First-principles data

BaSr3O4 in Pm-3m, Cs on Sr's site; r2SCAN, against HSE06's band edges; defect's acceptor level, above the valence-band top: 0.52 eV; defect's deepest level, from the nearer band edge: 0.52 eV
AgAsO3 in R-3; DFT-HSE06; theoretical band gap: 2.17 eV
IrMn3Sc2 in C2/m, monoclinic, (11-2)-oriented surface; DFT-r2SCAN; work function: 3.88 eV
Cr2Mg28AgCaO32 in Fmm2, orthorhombic; DFT-HSE06; density: 3.88 g/cm³; energy above competing phases: 94 meV/atom
Rh2NbIn in Fm-3m, (331) surface; r2SCAN+rVV10; surface energy: 1.85 J/m2
zinc-blende CdTe in F-43m; derived from HSE06, and from the study of doping limits (r2SCAN, against HSE06's band edges); span between the two doping limits: 2.19 eV
Zn3In2Te6 in R3; r2SCAN+rVV10; energy of formation: -0.48 eV/atom
AlAgGeSe4 in I-4, tetragonal, neutral Ag vacancy, in the silver-rich limit; DFT-r2SCAN; defect formation energy: 1.21 eV
FeSrSbO5 in Pbam, orthorhombic; DFT-r2SCAN; largest atomic moment: 3.82 μB; magnetisation: 0.00 T; lead of parallel spins over the best other order: -8 meV per magnetic atom
kotoite-type Ni3B2O6; r2SCAN+U; net moment: 0.00 μB/atom
AlCo2Si2 in P-3m1, trigonal; RPBE (remark: +0.14 eV on another face); adsorption energy of N by RPBE: 1.06 eV
WTa8Ti7C16 in P-1, triclinic; DFT-r2SCAN; energy of formation: -0.82 eV/atom